Within PBEsol ΔSCF on r2SCAN+rVV10 geometries, a C atom (bonded to O and Mo, and to N of the surface; C-O 1.33 Å, C-Mo 2.22 Å, C-surface N 1.35 Å) of intact adsorbed Mo(CO)6 on clean AlN(10-10) (adsorbate coverage of 1.08 per nm²) (remark: not checked against measurements; a bond of the surface opens; less sure, as electrons probably drifted into a level that the hole pulls down) is found to have a C 1s XPS binding-energy shift w.r.t. C bonded to O and Mo in gas-phase hexacarbonylmolybdenum(0) of -2.46 eV.
Within PBEsol ΔSCF on r2SCAN+rVV10 geometries, a C atom (in C2H6N; bonded to 3 H and N; C-N 1.47 Å) of the adsorbed product of the step Hf(NMe2)4 → Hf(NMe2)3* + NMe2* on (2×2)-O/Ru(0001) (0.25 ML, hcp hollow) (adsorbate coverage of 0.99 per nm²) (remark: not checked against measurements; the product may have lower forms) is found to have a core-level C 1s binding-energy shift (relative to C bonded to 3 H and N in gaseous Hf(NMe2)4, a mean over 8 such atoms, after adding the adsorbate-free surface's work function) of -0.38 eV.
A C atom (in C6H15O6Si; bonded to 3 H and C; one of 3 alike) of the adsorbed product of the step O-Si(OEt)3* + O3 → O-Si(OEt)2(OCHMe-OOOH)* (earlier: Si(OEt)4 binds at O-H and loses OEt as EtOH) on (101)-oriented α-cristobalite SiO2 with a single-silanol surface concentration of 4.9 × 10¹⁴ cm⁻² (adsorbate coverage of 0.61 per nm²) was studied in PBEsol ΔSCF on r2SCAN+rVV10 geometries (remark: not checked against measurements; the product may have lower forms), where its C 1s CLS referenced to C bonded to 3 H and C in the free Si(OEt)4 molecule equals 0.28 eV.
A C atom (in C5H5Mn; bonded to H, 2 C and Mn; one of 5 alike) of the adsorbed product of the step Si-H* + MnCp2 → Si-Mn(C5H5)* + CpH on H-terminated Si(100)-(2×1) (one H per dimer atom) (adsorbate coverage of 0.85 per nm²) was studied in HSE06 ΔSCF on r2SCAN+rVV10 geometries (remark: not checked against measurements; the product may have lower forms), where its ΔBE(C 1s) vs. gas-phase CH4 (reference C bonded to 4 H) equals -1.10 eV.
Within HSE06 ΔSCF on r2SCAN+rVV10 geometries, a C atom (bonded to 3 H and C; 2.3 Å above the adsorbate-free surface's top heavy atom) of intact adsorbed Hf(NEtMe)4 on a-Al2O3 (7.2 OH/nm²) (adsorbate coverage of 0.45 per nm²) (remark: not checked against measurements; one small patch, and a learned potential made the glass; the surface is metastable, as it has a lower form; at best metastable, as a reacted form is lower) is found to have a C 1s BE shift referenced to C attached to 3 H and one C in TEMAHf vapor of -0.47 eV.
A C atom (bonded to H, 2 C and Ru; one of 5 alike) of intact adsorbed RuCpEt(CO)2 on bare Cu(111) (coverage 1.14 per nm²) was studied in PBEsol ΔSCF on r2SCAN+rVV10 geometries (remark: not checked against measurements; a charge-transfer final state, so the main line may lie higher), where its core-level C 1s binding-energy shift (relative to C bonded to H, 2 C and Ru in gaseous RuCpEt(CO)2, after adding the adsorbate-free surface's work function) equals -0.63 eV.
A C atom (bonded to H, O and 2 C) of intact adsorbed AlMe2(OiPr) on 4H-SiC(0001), with one OH on each top Si atom (coverage 1.02 per nm²) was studied in HSE06 ΔSCF on r2SCAN+rVV10 geometries (remark: not checked against measurements; an idealized termination), where its C 1s core-level shift with respect to C bound to H, O and 2 C in gas-phase dimethylaluminum isopropoxide equals -0.69 eV.
Within r2SCAN ΔSCF on HSE06 geometries, a C atom (bonded to 1 C at 1.31 Å and 2 Si at 1.83 Å; bonded to the added C; 6.0 Å into the 4H-SiC from the interface at the Si face (0001) of 4H-SiC) at interstitial C (charge +1; spin moment 1 μB; 6.8 Å into the 4H-SiC from the interface at the Si face (0001) of 4H-SiC) in a stack of SiO2/4H-SiC structure with polar interfaces (remark: atoms' shifts narrowly missed their lab check; one small model of the interface; the mean of any spin-split line) is found to have a C 1s CLS vs. the mean BE inside defect-free 4H-SiC of 0.85 eV.
Within PBEsol ΔSCF on r2SCAN+rVV10 geometries, a C atom (bonded to H and 2 C; one of 4 alike) of intact adsorbed ZrCp(NMe2)3 on clean CoSi2(111) with the surface stacking sequence Si/Co/Si (adsorbate coverage of 0.91 per nm²) (remark: not checked against measurements; partly dissociated, with a bond stretched by over 18%; the hole is probably overscreened in this small cell; a charge-transfer final state, so the main line may lie higher) is found to have a core-level C 1s binding-energy shift (relative to C bonded to H, 2 C and Zr in gaseous ZrCp(NMe2)3, after adding the adsorbate-free surface's work function) of -0.73 eV.
Within r2SCAN ΔSCF on r2SCAN+rVV10 geometries, a C atom (in CH4GaO; bonded to 3 H and Ga) of the adsorbed product of the step O-GaMe2* + H2O → O-GaMe(OH)* + CH4 (earlier: GaMe3 binds at O-H and loses Me as CH4) on hydroxyl-covered β-Ga2O3(010) slab with 5.8 terminal and 5.8 bridging OH per nm² of surface (adsorbate coverage of 0.73 per nm²) (remark: not checked against measurements; the product may have lower forms) is found to have a C 1s XPS chemical shift vs. gas-phase Ga(CH3)3 (C bonded to 3 H and Ga) of -0.13 eV, an initial-state contribution to the C 1s core-level shift relative to C bonded to 3 H and Ga in gaseous GaMe3 of 0.80 eV and a ΔEFS for C 1s relative to C bonded to 3 H and Ga in gaseous GaMe3 of -0.93 eV.
A C atom (in C6H18N3Zr; bonded to 3 H and N; one of 6 alike) of the adsorbed product of the step Zr(NMe2)4 → Zr(NMe2)3* + NMe2* on pristine (10-10)-oriented slab of wurtzite-phase ZnO (adsorbate coverage of 0.75 per nm²) was studied in HSE06 ΔSCF on r2SCAN+rVV10 geometries (remark: not checked against measurements; the product may have lower forms), where its carbon 1s core-level binding-energy shift relative to gas-phase TDMAZ C bonded to 3 H and N, averaged over 8 atoms equals 0.37 eV.
Within PBEsol ΔSCF on r2SCAN+rVV10 geometries, a C atom (in C2H5; bonded to 3 H and C) of reacted GaEt3 (split into C4H10Ga (on Al) and C2H5 (on Al)) on uncovered (111) face of aluminum (adsorbate coverage of 0.91 per nm²) (remark: not checked against measurements; other products may be lower) is found to have a C 1s core-level shift vs. C bonded to 3 H and C in gaseous TEGa (adsorbate-free surface work function added) of -1.79 eV.
A C atom (in a molecule with no bond to the surface; bonded to 3 H and Si; one of 2 alike) of intact adsorbed SiMe2(NMe2)2 on amorphous Si3N4 bearing 4.3 NH2 groups and 4.3 NH groups per square nanometer (adsorbate coverage of 0.86 per nm²) was studied in r2SCAN ΔSCF on r2SCAN+rVV10 geometries (remark: not checked against measurements; one small patch, and a learned potential made the glass; the surface is metastable, as it has a lower form), where its C 1s photoemission peak shift on the binding-energy scale, taking C coordinated to 3 H and one Si in vapor-phase SiMe2(NMe2)2 as zero equals -0.57 eV, its C 1s core-electron binding-energy shift excluding final-state effects, relative to C coordinated by 3 H and Si in gas-phase SiMe₂(NMe₂)₂ equals 0.16 eV and its relaxation part of the C 1s BE shift with respect to C bonded to 3 H and one Si in gas-phase BDMADMS equals -0.73 eV.
A C atom (bonded to 3 H and C; 2.1 Å above the adsorbate-free surface's top heavy atom) of intact adsorbed iPrOH on hydroxylated anatase TiO2(001) at a terminal OH coverage of 4.7 nm⁻² (adsorbate coverage of 0.78 per nm²) was studied in r2SCAN ΔSCF on r2SCAN+rVV10 geometries (remark: not checked against measurements; the real surface's full reconstruction is left out), where its core-level C 1s binding-energy shift (relative to C bonded to 3 H and C in gaseous iPrOH, 1.52 Å from its heavy neighbour) equals -0.06 eV, its initial-state part of the C 1s shift (relative to C bonded to 3 H and C in gaseous iPrOH, 1.52 Å from its heavy neighbour) equals 1.06 eV and its final-state (screening) part of the C 1s shift (relative to C bonded to 3 H and C in gaseous iPrOH, 1.52 Å from its heavy neighbour) equals -1.12 eV.
Within HSE06 ΔSCF on r2SCAN+rVV10 geometries, a C atom (in C2H3O2; bonded to 2 O and C) of reacted acetic acid (split into C2H3O2 (on Ta) and H (on O)) on a-Ta2O5 (4.7 OH/nm²) (adsorbate coverage of 0.79 per nm²) (remark: not checked against measurements; one small patch, and a learned potential made the glass; the surface is metastable, as it has a lower form; other products may be lower) is found to have a C 1s XPS chemical shift referenced to the C atom bonded to C and 2 O in the free AcOH molecule of -1.96 eV.
A C atom (in C8H25HfN4; bonded to 3 H and N; one of 8 alike) of reacted Hf(NMe2)4 (turned into C8H25HfN4 (with H from the slab, on Hf and O)) on a-HfO2 (6.7 OH/nm²) (adsorbate coverage of 0.84 per nm²) was studied in r2SCAN ΔSCF on r2SCAN+rVV10 geometries (remark: not checked against measurements; one small patch, and a learned potential made the glass; other products may be lower), where its C 1s core-level shift (CLS) vs. C bonded to 3 H and N in gas-phase TDMAH, averaged over 8 such atoms equals -0.61 eV, its initial-state contribution to the C 1s core-level binding-energy shift relative to C bonded to 3 H and N in gaseous Hf(NMe2)4, averaged over 8 such atoms equals 0.22 eV and its final-state effect on the carbon 1s binding-energy shift relative to carbon bonded to 3 H and N in gas-phase Hf(NMe2)4, averaged over 8 such sites equals -0.83 eV.
Within RPBE ΔSCF on r2SCAN+rVV10 geometries, a C atom (in C2H6N; bonded to 3 H and N; one of 4 alike) of the adsorbed product of the step Ti(NMe2)3* → Ti(NMe2)2* + NMe2* (earlier: Ti(NMe2)4 dissociates at its bond to NMe2) on uncovered (110) face of tungsten (adsorbate coverage of 0.88 per nm²) (remark: not checked against measurements; the product may have lower forms) is found to have a core-level C 1s binding-energy shift (relative to C bonded to 3 H and N in gaseous Ti(NMe2)4, a mean over 8 such atoms, after adding the adsorbate-free surface's work function) of -0.71 eV.
A C atom (in C2H5S; bonded to 3 H and C) of reacted EtSH (split into C2H5S (on Y) and H (on O)) on fluorinated bixbyite Y2O3(111) surface (3.1 bridging F/nm²) (adsorbate coverage of 0.52 per nm²) was studied in r2SCAN ΔSCF on r2SCAN+rVV10 geometries (remark: not checked against measurements; other products may be lower), where its C 1s binding energy shift relative to C bonded to 3 H and C in gas-phase ethanethiol equals -1.34 eV, its initial-state part of the C 1s shift (relative to C bonded to 3 H and C in gaseous EtSH) equals -0.31 eV and its final-state (screening) part of the C 1s shift (relative to C bonded to 3 H and C in gaseous EtSH) equals -1.03 eV.
A C atom (in CH3O3S, which has no bond to the surface; bonded to 3 H and S) of reacted MeSO3H (split into CH3O3S (with no bond to the surface) and H (on N)) on TiN(111) with a full NH adlayer extending the nitrogen sublattice (adsorbate coverage of 1.08 per nm²) was studied in r2SCAN ΔSCF on r2SCAN+rVV10 geometries (remark: not checked against measurements; an idealized termination; other products may be lower; the hole is probably overscreened in this small cell; a charge-transfer final state, so the main line may lie higher), where its core-level C 1s binding-energy shift (relative to C bonded to 3 H and S in gaseous MeSO3H, after adding the adsorbate-free surface's work function) equals -3.44 eV and its final-state (screening) part of the C 1s shift (relative to C bonded to 3 H and S in gaseous MeSO3H, after adding the adsorbate-free surface's work function) equals -0.87 eV.
A C atom (in C6H16NSi; bonded to 3 H and C; one of 4 alike) of reacted SiH3(NiPr2) (split into C6H16ClNSi (with Cl from the slab, with no bond to the surface) and H (on Ge)) on Si0.5Ge0.5(100)-(2×1) with the dangling bond of every dimer atom saturated by one Cl (adsorbate coverage of 0.82 per nm²) was studied in r2SCAN ΔSCF on r2SCAN+rVV10 geometries (remark: not checked against measurements; one random arrangement of the alloy; other products may be lower), where its C 1s XPS chemical shift referenced to the C atom bonded to C and 3 H in the free SiH3(NiPr2) molecule equals -0.68 eV, its initial-state C 1s binding energy shift with respect to C bound to 3 H and another C in gaseous SiH3(NiPr2) equals 0.42 eV and its C 1s BE shift due to final-state effects (ref. C bound to 3 H and C in SiH3(NiPr2) vapour) equals -1.10 eV.
Within HSE06 ΔSCF on r2SCAN+rVV10 geometries, a C atom (in C2H6In; bonded to 3 H and In; one of 2 alike) of the adsorbed product of the step O-H* + InMe3 → O-InMe2* + CH4 on GaN(0001) surface with 3/4 of the topmost Ga atoms terminated by OH and the remaining 1/4 by H2O (adsorbate coverage of 0.95 per nm²) (remark: not checked against measurements; the slab has an unscreened polarization field; the surface is metastable, as it has a lower form; the product may have lower forms) is found to have a C 1s BE shift relative to C coordinated to 3 H and one In in trimethylindium (TMI) vapor of -0.74 eV.
A C atom (bonded to H, C and S, and to Ge of the surface; one of 2 alike) of intact adsorbed thiophene on clean Ge(100)-p(2×2) surface with asymmetric dimers (adsorbate coverage of 0.78 per nm²) was studied in r2SCAN ΔSCF on r2SCAN+rVV10 geometries (remark: not checked against measurements), where its core-level C 1s binding-energy shift (relative to C bonded to H, C and S in gaseous thiophene) equals -1.22 eV, its initial-state part of the C 1s shift (relative to C bonded to H, C and S in gaseous thiophene) equals 1.07 eV and its final-state (screening) part of the C 1s shift (relative to C bonded to H, C and S in gaseous thiophene) equals -2.29 eV.
Within HSE06 ΔSCF on r2SCAN+rVV10 geometries, a C atom (bonded to 3 H and C; C-C 1.52 Å) of intact adsorbed GaEt3 on monoclinic ZrO2(-111) hydroxylated to 4.5 bridged OH groups/nm² (adsorbate coverage of 0.75 per nm²) (remark: not checked against measurements; a bond of the surface opens) is found to have a C 1s XPS chemical shift vs. C bonded to 3 H and one C in gaseous TEGa of -0.94 eV.